{"formula": "short-circuited TiN(111)/Al₀.₆₇Sc₀.₃₃N(0001)/TiN(111) capacitor with a wurtzite film and Ti-terminated electrodes", "case": "8 cation planes thick, ordered alloy with zigzag chains of the rarer cation, rock-salt TiN strained to fit the film, abrupt single-domain model, with Al in place of all the outermost cations at its top interface, polarized toward the top interface, at the interface that the polarization points toward", "xc": "r2SCAN+rVV10", "remark": "not checked against measurements; the electrode is strained by up to 5.6%", "areal density of contacts from the film's Al to the electrode's Ti [per nm²]": 21.7, "shortest length of contacts from the film's Al to the electrode's Ti [Å]": 2.79, "mean length of contacts from the film's Al to the electrode's Ti [Å]": 2.99}